Computed values

[HSE06 on r2SCAN geometries] InGaZnO4 in the amorphous phase, O atom (bonded to 1 In and 2 Ga; 3.83 Å from the defect) at interstitial H (charge -1; as a hydroxyl; nearest metals Zn at 2.4 Å, In at 2.6 Å, In at 2.6 Å, Zn at 2.8 Å and In at 3.2 Å) (remark: such values missed their lab check; a learned potential made the glass; it may ionize in a larger cell; metals trap two of the electrons, and in HSE06 such forms are almost never as stable as charge +1; includes a lasting rearrangement of the glass): electric quadrupole coupling constant C_Q of the O-17 nucleus = 5.36 MHz